Computed values

formula, system, theory, remark, free-surface segregation energy from an interstitial site in bulk TiSi2 (negative if bound) (solute on the TiSi2 fracture surface) [eV]
interstitial N at the metastable form of the coincidence interface of C54 TiSi2(001) with N-terminated wurtzite AlN(000-1), "area per solute 0.79 nm², commensurate at 4:9 surface cells, twist angle of 0.1°, in-plane strains of 2.5% and 1.9% in AlN, lattice axes labelled a < b < c", DFT (r2SCAN), "not checked against measurements; an idealized interface, with no sites tried inside the AlN; the clean interface may be only metastable; the fracture surfaces are metastable; the conductor would break within itself first", -2.59